First-principles data

With PET-MAD-S 1.6 (machine-learned potential), we obtain for VW2Ge3Si3 (space group Cm) a min. optical phonon freq. at Γ (imag. as negative) of 130.4 cm^-1.
With MACE-MPA-0 (machine-learned potential), we obtain for ScBiFe2O6 (space group R3) a min. optical phonon freq. at Γ (imag. as negative) of 110.8 cm^-1.
With MACE-MPA-0 (machine-learned potential), we obtain for Lu2MoN2O2 (space group P-6m2) a min. optical phonon freq. at Γ (imag. as negative) of -106.7 cm^-1.
With SevenNet-0 (machine-learned potential), we obtain for Rb3K3Cu2O2 (space group P-4m2) a min. optical phonon freq. at Γ (imag. as negative) of 26.77 cm^-1.
With GGA-PBE, we obtain for Cd2ZnS2Se (space group Imm2) ((010) in-plane biaxial strain of -0.8%) a min. optical phonon freq. at Γ (imag. as negative) of 47.13 cm^-1.
Calculations on AgOsCa2O6 (space group Fm-3m) with MACE-MPA-0 (machine-learned potential) yield a min. optical phonon freq. at Γ (imag. as negative) of -266.3 cm^-1.
With GGA-PBEsol, we obtain for HgZn2SeTe2 (space group P3m1) ((10-10) in-plane biaxial strain of +1.5%) a min. optical phonon freq. at Γ (imag. as negative) of 27.64 cm^-1.
With GGA-PBE, we obtain for hcp aluminium a min. optical phonon freq. at Γ (imag. as negative) of 132.7 cm^-1.
Calculations on In2Ga3P5 (space group R3m) with MACE-MPA-0 (machine-learned potential) yield a min. optical phonon freq. at Γ (imag. as negative) of 44.62 cm^-1.
Calculations on Ba2SrZrTi2O9 (space group Cmmm) with MACE-MPA-0 (machine-learned potential) yield a min. optical phonon freq. at Γ (imag. as negative) of -270.4 cm^-1.
Calculations on Ga2Al2PAs3 (space group P-4m2) ((001) in-plane biaxial strain of +1%) with GGA-PBEsol yield a min. optical phonon freq. at Γ (imag. as negative) of 70.34 cm^-1.
With GFN1-xTB (tight binding), we obtain for B6N5As (space group R32) a min. optical phonon freq. at Γ (imag. as negative) of -208.6 cm^-1.
Calculations on Hf2CoPd3Si4 (space group C222) with MACE-MPA-0 (machine-learned potential) yield a min. optical phonon freq. at Γ (imag. as negative) of 63.20 cm^-1.
With MACE-MPA-0 (machine-learned potential), we obtain for Cu2SSe (space group P3m1) a min. optical phonon freq. at Γ (imag. as negative) of 61.35 cm^-1.
Calculations on La2BiAl3O9 (space group Cmmm) with SevenNet-0 (machine-learned potential) yield a min. optical phonon freq. at Γ (imag. as negative) of -143.0 cm^-1.
Calculations on Sr2SiCO6 (space group R32) ((0001) in-plane biaxial strain of +3%) with GGA-PBE yield a min. optical phonon freq. at Γ (imag. as negative) of 92.24 cm^-1.
Calculations on a sheet of HfZrSe4 (biaxial in-plane strain ε = +3%) with GGA-PBE yield a min. optical phonon freq. at Γ (imag. as negative) of 46.07 cm^-1.
Calculations on Hf3GeO8 (space group P-43m) with r²SCAN yield a min. optical phonon freq. at Γ (imag. as negative) of 104.2 cm^-1, a direction-averaged optical dielectric constant of 4.582, a direction-averaged n(0) of 2.141 and a birefringence Δn (ne − no) of 0.000.
Calculations on ScLuIn2O6 (space group P-3m1) with MACE-MPA-0 (machine-learned potential) yield a min. optical phonon freq. at Γ (imag. as negative) of -108.4 cm^-1.
Calculations on nickel monosilicide (space group Pmmn) ([010] axis strained uniaxially by -1.2%) with GGA-PBEsol yield a min. optical phonon freq. at Γ (imag. as negative) of 183.9 cm^-1.
Calculations on AlBN2 (space group R3m) ((0001) in-plane biaxial strain of +1%) with PET-MAD-S 1.6 (machine-learned potential) yield a min. optical phonon freq. at Γ (imag. as negative) of 320.2 cm^-1.
Calculations on In2PAs (space group P3m1) ([0001] axis strained uniaxially by -1.5%) with PET-OMat-S (machine-learned potential) yield a min. optical phonon freq. at Γ (imag. as negative) of 44.06 cm^-1.
Calculations on LiAgF2 (space group Cm) with PET-MAD-S 1.6 (machine-learned potential) yield a min. optical phonon freq. at Γ (imag. as negative) of 32.32 cm^-1.
With r²SCAN, we obtain for Ge3S2Se (space group P-3m1) a min. optical phonon freq. at Γ (imag. as negative) of -137.3 cm^-1.